Calculated properties

GaN(0001), with three F for every four top Ga atoms, ligand transfer F* + SiCl4 → Cl* + SiFCl3, which hands Cl to a top Ga atom (originally bonded to 3 N and 3 F), 1.40 nm² cell by r2SCAN+rVV10 (remark: the polar slab has an unscreened field) => zero-point energy contribution to the adsorption energy prior to reaction 0 eV
chlorine-passivated germanium (001) surface with 2×1 periodicity, reaction AsH3(g) + Cl* → AsH2* + HCl(g) (exchange with a surface group; the two bonds swap partners) at a surface Ge atom, surface cell area 2.56 nm² by r2SCAN+rVV10 => ZPE contribution to the adsorption energy of the precursor state before reaction 0.02 eV, ΔZPE of reaction (separated reactants → separated products) -0.01 eV